formula & system & method & remark & log10 of the rate of crossing the barrier in s⁻¹ (from the gas at 1 Torr, per free site, 25 °C) & log10 of the rate of crossing the barrier in s⁻¹ (from the gas at 1 Torr, per free site, 250 °C) & log10 of the rate of crossing the barrier in s⁻¹ (from the gas at 1 Torr, per free site, 600 °C) & log10 of the rate constant of crossing the barrier in s⁻¹ (from the adsorbed state, 25 °C) & log10 of the rate constant of crossing the barrier in s⁻¹ (from the adsorbed state, 250 °C) \\
\hline
amorphous SiO2 with 4.1 F per nm² & etch step (*O)SiF3 + ClF3(g) → *OClF2 + SiF4(g) (ClF3 breaking the last Si-O back bond; once the site has reacted with 1 HF), at the Si that starts bonded to F at 1.56, F at 1.57, F at 1.57 and O at 1.61 Å, whose 1.61 Å bond breaks, 1.45 nm² cell & transition-state theory on HSE06-D3(BJ)//r2SCAN+rVV10 with a CCSD(T) cluster correction & r2SCAN+rVV10 missed its lab check on barriers; a lower path may exist; one patch of a glass that a learned potential made; one site of one small amorphous model; the surface is metastable, as it has a lower form & -8.5 & -4.9 & -2.7 & 0.4 & 4.8 \\